hexagonal Ru8B7P (space group P-6m2)
functional: r²SCAN
density: 9.04 g/cm³
cohesive energy: 6.42 eV/atom
states at Fermi level: 0.306 per eV per atom

cubic LiRhPtZn (space group F-43m)
functional: r²SCAN
net magnetic moment: 0.0 μB/atom